DFT results

LAK on r2SCAN geometries run on a-InGaZnO (In:Ga:Zn = 1:4:1), O atom (bonded to 2 In and 2 Ga; 3.71 Å from the defect) at interstitial H (charge -1; as a hydroxyl; nearest metals Ga at 2.5 Å, Ga at 2.6 Å, In at 2.8 Å, Ga at 2.8 Å and Ga at 3.6 Å) (remark: such values missed their lab check; a learned potential made the glass; metals trap two of the electrons, and in HSE06 such forms are almost never as stable as charge +1) finished: C_Q(¹⁷O) = 3.80 MHz
r2SCAN molecular dynamics run on rearranged form of hydroxylated hexagonal La2O3(0001), with OH, recoil ejection of OH from the surface, T = 0 K, supercell area 1.20 nm², one trajectory following a 6.239 eV outward normal recoil of the whole OH species, with its O atom 0.76 Å deeper than the topmost atom and 2 O–La bonds to the surface finished: net rise of the OH over the first 6.49 fs = 0.54 Å, net rise of the OH over the first 13.42 fs = 1.07 Å, net rise of the OH over the first 19.66 fs = 1.51 Å, net rise of the OH over the first 27.79 fs = 2.04 Å, net rise of the OH over the first 36.62 fs = 2.56 Å, net rise of the OH over the first 45.62 fs = 3.05 Å
r2SCAN+rVV10 run on antipolar o-ZrO2 (Pbca) with 6.25% Eu cation substitution compensated by 1.56% vacancies on the O sublattice, 0 GPa, Zr30Eu2O63 quasirandom supercell, single configuration finished: crystal volume per cation-sublattice site = 34.13 Å^3
HISS run on a regular Si-Si bond near the interface of SiO2 on relaxed Si0.25Ge0.75(001), 1.3 Å into the Si0.25Ge0.75 from interface 2, at a site bonded to 1 Ge + 2 O + 1 Si (remark: one site in one model; shallow levels aren't counted) finished: stable charge state across the Si0.25Ge0.75 band gap = 0.00 e
ωB97M-V/SMD//B3LYP-D4 run on aqueous-phase scission of the silicon–germanium bond in Si(GeH3)(OH)2-GeH3 (a molecular model for SiGe) by HF, associative attack at 1 molar etchant, with 2 more water molecules included explicitly (remark: this method missed its lab check; ωB97M-V's barriers for Ge and SiGe are far above those from measured etch rates) finished: contribution of the gas-phase electronic energy to Δ‡G at T = 25 °C = 29.8 kJ mol⁻¹, continuum solvation correction ΔΔG_solv to the free-energy barrier at 25 °C = -26.3 kJ mol⁻¹, ZPE correction to the activation free energy at 25 °C = 7.9 kJ mol⁻¹, thermal enthalpy contribution to ΔG‡ at 25 °C = -3.1 kJ mol⁻¹, −TΔ‡S (25 °C) = 55.6 kJ mol⁻¹
HSE06 on r2SCAN geometries run on amorphous Ga-Zn-O with Ga:Zn = 2:1, Ga atom (bonded to 4 O; 3.73 Å from the defect) at an O vacancy (charge 0; the missing O was bonded to 2 Ga and 1 Zn; nearest metals Ga at 1.6 Å, Zn at 1.8 Å, Ga at 2.3 Å, Ga at 2.5 Å and Zn at 3.4 Å) (remark: such values missed their lab check; a learned potential made the glass) finished: ⁷¹Ga QCC (C_Q) = 20.1 MHz
B2GP-PLYP-D3(BJ)//ωB97X-D3(BJ) run on gas-phase dissociation CoCp(CO)(SMe2) → CoCp(CO) + Me2S (remark: not checked against measurements; a ground state's spin is unsure) finished: bond dissociation energy D_0 = 1.66 eV
r2SCAN with HSE06 band edges run on rutile GeO2, boron substitutional on oxygen, growth conditions chosen to minimise the dopant's formation energy, chemical potentials of -2.26 eV (B) and -2.73 eV (O) referenced to the elements (remark: not checked against measurements) finished: defect formation energy at the valence band maximum (q = +3) = -2.72 eV, defect formation energy at the valence band maximum (q = +2) = 0.42 eV, defect formation energy E^f for a mid-gap Fermi level = 2.91 eV